| compound | space group | system | functional | remark | result |
|---|---|---|---|---|---|
| 4H-SiC | P63mc | Ge on Si's site next to a vacancy of C, 4H polytype, charge 0, on the C site with 4 Si at 1.89 Å and the Si site with 4 C at 1.89 to 1.90 Å, atom: Si with 3 C at 1.87 to 1.99 Å, 1.9 Å from the defect | r2SCAN ΔSCF | such values missed their lab check; the frozen core may make Si's shifts 10 to 20% too large | Si 2p binding energy shift with respect to the corresponding site in the pristine bulk -0.46 eV; Si 2p binding energy minus its site-averaged value in the defect-free lattice -0.44 eV; initial-state term of ΔEB(Si 2p) (defective minus perfect crystal, same site) 0.13 eV; core-hole screening component of the silicon 2p XPS chemical shift vs. the same crystallographic site in the defect-free crystal -0.59 eV |
| amorphous 1:4:1 indium-gallium-zinc oxide | - | Ga atom (bonded to 4 O at 1.80 to 1.91 Å), defect-free, quenched sample 6 | r2SCAN with semicore states | such values missed their lab check; a learned potential made the glass; the sign means little, as η is near 1 | C_Q(⁷¹Ga) -23.7 MHz |
| H-saturated Si(100)-2×1 (two H per dimer, one on each Si) | - | band of the C-O stretch of O bonded to C and Ir (mixed with the C-C stretch of CH bonded to two C; the higher in wavenumber of 2 such; 2 modes per cell) at the reacting site after the step Si-H* + Ir(acac)3 → Si-Ir(acac)2* + Hacac, 1.2 nm² cell | PBEsol | the product may have lower forms | d_avg of the bonds involved in the stretching mode 1.287 Å |
| low-density a-InGaZnO4 model with ρ = 5.53 g·cm⁻³ | - | Zn atom (bonded to 4 O; 2.56 Å from the defect) at an O vacancy with one H 2.2 Å away (charge -1; as H on metal; the missing O was bonded to 2 In and 1 Ga; the metals nearest to the vacant site are In at 1.4 Å, In at 1.9 Å, Ga at 2.9 Å, Zn at 3.0 Å and Ga at 3.1 Å) | r2SCAN | such values missed their lab check; a learned potential made the glass; it may ionize in a larger cell; metals trap two of the electrons, and in HSE06 such forms are almost never as stable as charge +1 | C_Q(⁶⁷Zn) 26.3 MHz; η (EFG) 0.15 |
| amorphous In-Ga-Zn oxide (In:Ga:Zn = 2:3:1) | - | O atom (bonded to 1 In and 3 Ga; 3.13 Å from the defect) at an O vacancy (charge 0; the missing O was bonded to 1 In and 2 Ga; nearest metals Ga at 1.5 Å, In at 1.9 Å, Ga at 2.4 Å, Ga at 3.3 Å and Ga at 3.7 Å) | r2SCAN | such values missed their lab check; a learned potential made the glass | ¹⁷O NMR quadrupolar coupling parameter C_Q -3.24 MHz; η (EFG) 0.24 |
| initially bare Mo(100), after adsorbing 10.1 Br per nm² | - | removal of one surface atom as MoBr5(g), 0.79 nm² cell | RPBE//r2SCAN+rVV10 | not checked against measurements; an upper bound; r2SCAN+rVV10's magnetism here may be an artefact | ΔE_removal at the most favorable site found, with any ligands drawn from the surface 3.72 eV |
| Zn2SnO4 (P4122) with Zr on 6.25% of the Zn sites (1.5×10²¹ cm⁻³) | - | periodic array of neutral dopants, site beside 6 O, at the undoped r2SCAN lattice, site symmetry 2, no spin-orbit coupling | TASK on r2SCAN geometries | not checked against measurements; another form is close in energy, and other methods may prefer it | no. of mobile electrons per dopant atom 2 |
| equiatomic iron-cobalt | Pm-3m, no. 221 | in shear on (110) along [001], other stresses relaxed | PBEsol | - | strain perpendicular to the slip plane at a shear strain of 1.4% 0.0 %; strain perpendicular to the slip plane at a shear strain of 3.5% 0.2 %; strain perpendicular to the slip plane at a shear strain of 7% 0.9 %; strain perpendicular to the slip plane at a shear strain of 10.5% 2.0 %; strain perpendicular to the slip plane at a shear strain of 14% 3.3 %; strain perpendicular to the slip plane at a shear strain of 17.5% 4.8 % |
| SiBr3CH3* dissociating to SiBr3* + CH3* on Si/Ti-terminated C54 TiSi2(131) in the a < b < c axis convention | - | - | r2SCAN+rVV10//rev-vdW-DF2 | not checked against measurements | ΔE of reaction with adsorbates at infinite separation -1.11 eV |
| clean Cu(111) | - | Al atom (bonded to O and 2 C, and to 2 Cu of the surface) of intact adsorbed AlMe2(OiPr), coverage 0.67 per nm² | r2SCAN ΔSCF on r2SCAN+rVV10 geometries | its lab check passed, but had no case like this; its calibration, in a metal, may not carry over | binding energy of the Al 2p3/2 photoemission line (zero at the Fermi level, calibrated using one measured line) 72.30 eV |
| α-Al2O3 (0001), clean surface | - | reaction AlCl3* + PEt3(g) → AlCl3(PEt3)* at a top Al atom (originally bonded to 3 O), 1.37 nm² cell | rev-vdW-DF2//r2SCAN+rVV10 | not checked against measurements; a state may be metastable | reaction energy ΔE for taking up the ligand 0.98 eV |
| bilayer of GaSe-type Ga2SeTe (Se-Ga-Ga-Te from the bottom) on SnSe2 in AbC CaaC stacking | - | sites lettered from the bottom, anions in capitals, strained to a common lattice | optB86b-vdW | not checked against measurements; rough, as the gap is nearly or fully closed | electrostatic potential difference (vacuum above minus vacuum below) 497.1 mV |
| N2H4(ad) on an Ir(211) slab preloaded with 1.6 C5H4Et groups per nm² | - | 1.82 nm² cell | rev-vdW-DF2 | - | q_Bader(ads) 0.25 e; Δφ on adsorption -0.57 eV; ω_max of the adsorbate (harmonic) 3394 cm^-1 |
| CO adsorbed on Si-terminated NiSi2(111) precovered with 7.8 CO per nm² | - | 1.15 nm² cell | rev-vdW-DF2 | the surface itself rearranges; an adsorbed state may be short-lived; the layer has a lower arrangement that the search missed; the layer is metastable | minimum bond length from adsorbed-species carbon to surface silicon 1.88 Å; minimum bond length from adsorbed-species carbon to surface nickel 2.08 Å; minimum bond length from adsorbed-species oxygen to surface silicon 1.72 Å; C–O bond distance in the adsorbate 1.41 Å |
| α-cristobalite SiO2(101) with 4.9 single silanols per nm² | - | reaction O-Ge(OEt)3* + Te(SiMe3)2 → O-Ge(OEt)2(Te(SiMe3))* + SiMe3(OEt) (ligand swap with a co-reactant; following O-H* + Ge(OEt)4 → O-Ge(OEt)3* + EtOH; the grafted Ge is bonded to one O of the surface), 1.63 nm² cell | r2SCAN+rVV10 | not checked against measurements | E_act (adsorbed reactants → TS) 1.34 eV; ΔETS (vs. separated reactants) 0.66 eV; activation barrier for the reverse reaction, starting from the adsorbed products 2.06 eV; overall ΔE‡ including the desorption step (greatest rise from any state to any that follows it) 1.34 eV |
| bare W(110) | - | F atom (in CF; bonded to C) of reacted CF3 (split into CF (on W) and 2 × F (on W)), coverage 0.88 per nm² | r2SCAN ΔSCF on r2SCAN+rVV10 geometries | its lab check passed, but had no case like this; other products may be lower | binding energy of the F 1s photoemission line (zero at the Fermi level, calibrated using one measured line) 685.08 eV |